InGaZnO4 (amorphous, quench rate = 3 K/ps), In atom (bonded to 6 O; 3.87 Å from the defect) at an O vacancy holding two H (charge +2; as one H on metal and a hydroxyl; the missing O was bonded to 1 In, 1 Ga and 1 Zn; nearest metals In at 2.0 Å, Ga at 2.0 Å, Zn at 2.5 Å, Zn at 2.9 Å and Ga at 2.9 Å) by r2SCAN (remark: not checked against measurements; a learned potential made the glass; without the cell's charged background, about 0.2 eV higher per unit of positive charge; with the core hole its sign may differ) => initial-state ΔBE(In 1s) vs. the In mean in the defect-free film 0.14 eV, initial-state contribution to the In 1s binding energy shift, referenced to the same atom with no defect present 0.06 eV